Computed values

Formula	System	Method	Remark	Result
amorphous In-Ga-Zn oxide (In:Ga:Zn = 2:1:1)	Ga atom (neighbours O at 1.79, 1.85, 1.86 and 1.99 Å; nearest metal Zn at 2.88 Å; 2.07 Å from the defect) at an O vacancy (charge +2; the missing O was bonded to 1 In, 1 Ga and 1 Zn; nearest metals Ga at 2.1 Å, Zn at 2.1 Å, In at 2.3 Å, In at 3.7 Å and In at 3.8 Å)	r²SCAN	such values missed their lab check; a learned potential made the glass	quadrupole coupling C_Q of ⁷¹Ga 38.3 MHz; field-gradient asymmetry η 0.42
amorphous InGaZnO4 cooled from the melt at 270 K/ps	Ga atom (bonded to 5 O at 1.82 to 2.12 Å), defect-free, quenched sample 3	r²SCAN	such values missed their lab check; a learned potential made the glass; the sign means little, as η is near 1	quadrupole coupling C_Q of ⁷¹Ga 23.8 MHz; field-gradient asymmetry η 0.91
a-In–Ga–Zn–O with cation ratio In:Ga:Zn = 2:3:1	Ga atom (bonded to 6 O; to 5 O without the defect; 2.44 Å from the defect) at interstitial H (charge -1; as a hydroxyl; nearest metals Ga at 2.3 Å, Ga at 2.4 Å, Ga at 2.5 Å, In at 2.5 Å and In at 2.8 Å)	HSE06 on r2SCAN geometries	such values missed their lab check; a learned potential made the glass; it may ionize in a larger cell; metals trap two of the electrons, and in HSE06 such forms are almost never as stable as charge +1	quadrupole coupling C_Q of ⁷¹Ga 13.3 MHz
In-Ga-O in the amorphous phase (In:Ga at. ratio 1:5)	Ga atom (bonded to 4 O; 3.87 Å from the defect) at an O vacancy (charge +2; the missing O was bonded to 1 In and 2 Ga; nearest metals Ga at 2.0 Å, In at 2.4 Å, Ga at 2.5 Å, Ga at 3.4 Å and Ga at 3.7 Å)	HSE06 on r2SCAN geometries	such values missed their lab check; a learned potential made the glass; the structure isn't a minimum in HSE06; includes a lasting rearrangement of the glass; the sign means little, as η is near 1	quadrupole coupling C_Q of ⁷¹Ga 22.4 MHz
Ga-Zn-O in the amorphous phase (Ga:Zn at. ratio 1:1)	Ga atom (neighbours O at 1.77, 1.84 and 1.88 Å; H at 1.65 Å; nearest metal Zn at 2.66 Å; 1.65 Å from the defect) at an O vacancy holding two H (charge 0; as two H on metals; the missing O was bonded to 2 Ga and 2 Zn; nearest metals Ga at 1.9 Å, Zn at 2.3 Å, Zn at 2.7 Å, Zn at 3.0 Å and Ga at 3.0 Å)	HSE06 on r2SCAN geometries	such values missed their lab check; a learned potential made the glass; the sign means little, as η is near 1	quadrupole coupling C_Q of ⁷¹Ga -20.9 MHz; field-gradient asymmetry η 0.89
a-In–Ga–Zn–O with cation ratio In:Ga:Zn = 1:3:2	Ga atom (bonded to 4 O at 1.82 to 1.90 Å) (the lower in coupling of 2 such), defect-free, quenched sample 1	HSE06 on r2SCAN geometries	such values missed their lab check; a learned potential made the glass	quadrupole coupling C_Q of ⁷¹Ga -16.2 MHz
am-Ga2O3	Ga atom (with a share of the trapped electrons; neighbours O at 1.94, 1.96, 2.00 and 2.28 Å; nearest metal Ga at 2.54 Å; 1.53 Å from the defect) at an O vacancy (charge 0; the missing O was bonded to 3 Ga; nearest metals Ga at 1.5 Å, Ga at 1.7 Å, Ga at 2.0 Å, Ga at 2.8 Å and Ga at 3.1 Å)	LAK on r2SCAN geometries	such values missed their lab check; a learned potential made the glass	quadrupole coupling C_Q of ⁷¹Ga -25.8 MHz; field-gradient asymmetry η 0.26
a-In–Ga–Zn–O with cation ratio In:Ga:Zn = 1:3:6	Ga atom (bonded to 4 O; 3.58 Å from the defect) at an O vacancy holding two H (charge +2; as one H on metal and a hydroxyl; the missing O was bonded to 1 Ga and 3 Zn; nearest metals Ga at 1.8 Å, Zn at 2.1 Å, Zn at 2.3 Å, Zn at 2.8 Å and Zn at 3.3 Å)	LAK on r2SCAN geometries	such values missed their lab check; a learned potential made the glass; the structure isn't a minimum in HSE06	quadrupole coupling C_Q of ⁷¹Ga -14.9 MHz
a-In–Ga–Zn–O with cation ratio In:Ga:Zn = 3:1:2	Ga atom (bonded to 4 O; 2.49 Å from the defect) at an O vacancy holding two H (charge +2; as one H on metal and a hydroxyl; the missing O was bonded to 2 In, 1 Ga and 1 Zn; nearest metals In at 2.0 Å, In at 2.2 Å, Ga at 2.2 Å, Zn at 2.9 Å and Ga at 3.4 Å)	LAK on r2SCAN geometries	such values missed their lab check; a learned potential made the glass	quadrupole coupling C_Q of ⁷¹Ga -12.0 MHz
amorphous In-Ga-Zn oxide (In:Ga:Zn = 1:4:1)	Ga atom (bonded to 6 O at 1.92 to 2.04 Å), defect-free, quenched sample 2	r²SCAN	such values missed their lab check; a learned potential made the glass	quadrupole coupling C_Q of ⁷¹Ga -6.4 MHz; field-gradient asymmetry η 0.76
a-In–Ga–Zn–O with cation ratio In:Ga:Zn = 2:1:3	Ga atom (bonded to 5 O; 3.15 Å from the defect) at an O vacancy holding two H (charge +2; as one H on metal and a hydroxyl; the missing O was bonded to 1 In and 3 Zn; nearest metals Zn at 1.7 Å, Zn at 2.2 Å, Zn at 2.2 Å, In at 2.5 Å and Zn at 3.0 Å)	HSE06 on r2SCAN geometries	such values missed their lab check; a learned potential made the glass	quadrupole coupling C_Q of ⁷¹Ga 7.8 MHz
amorphous Ga-Zn oxide (Ga:Zn = 5:1)	Ga atom (bonded to 5 O; 2.65 Å from the defect) at interstitial H (charge -1; as a hydroxyl; nearest metals Ga at 2.5 Å, Ga at 2.6 Å, Ga at 2.6 Å, Ga at 2.7 Å and Ga at 2.8 Å)	r²SCAN	such values missed their lab check; a learned potential made the glass; metals trap two of the electrons, and in HSE06 such forms are almost never as stable as charge +1	quadrupole coupling C_Q of ⁷¹Ga 18.9 MHz; field-gradient asymmetry η 0.25